Compound & Space group & Method & Calculated E$_{g}$ (direct) [eV] \\
\hline
Be2SiON2 & I-4m2 & HSE06 & 5.87 \\